Computed values

Crystal; Symmetry; Case; Method; Work function [eV]
FeRh4Si2; R-3m, no. 166; (01-12) surface plane, outermost layer Fe, subsurface 2 Rh; r2SCAN meta-GGA; 4.00
ZrRh4Zn2Ga; P4/mmm, no. 123; (100) surface plane, outermost layer Rh2ZnGa, subsurface ZrRh2Zn; r2SCAN meta-GGA; 4.64